the first transition state in the aqueous cleavage of the Sn-O bond of Sn(OH)3-OSn(OH)3 (a cluster model of SnO2) by F⁻, 6 further explicit waters, etchant at 1 mol/L, a path on which the metal first binds the new group; at this point: Sn-F forms | ωB97M-V/SMD//B3LYP-D4 | Sn-O WBO (bond to leaving group) 0.40 | charge of the central Sn in Knizia's intrinsic atomic orbital scheme 1.95 e | q_IAO(leaving O) -0.87 e | Sn-F Wiberg bond order (forming bond) 0.04
second transition state in the aqueous cleavage of the Sn-O bond of Sn(OH)3-OGa(OH)2(H2O) (a cluster model of an oxide of In, Ga, Zn or Sn, such as IGZO or ITO) by HCl, 3 further explicit waters, etchant at 1 mol/L, its parts already together, a path on which the metal first binds the new group; at this point: Sn-O breaks | ωB97M-V/SMD//B3LYP-D4 | Sn-O WBO (bond to leaving group) 0.06 | charge of the central Sn in Knizia's intrinsic atomic orbital scheme 1.85 e | q_IAO(leaving O) -0.89 e
second TS in the Sn-O bond-breaking reaction of the SnO2 model cluster Sn(OH)3-OSn(OH)3 with HF2⁻(aq), 4 further explicit waters, etchant at 1 mol/L, a path on which the metal first binds the new group; at this point: Sn-F forms and H transfer | ωB97M-V/SMD//B3LYP-D4 | Sn-O WBO (bond to leaving group) 0.44 | charge of the central Sn in Knizia's intrinsic atomic orbital scheme 2.00 e | q_IAO(leaving O) -0.87 e | Sn-F Wiberg bond order (forming bond) 0.07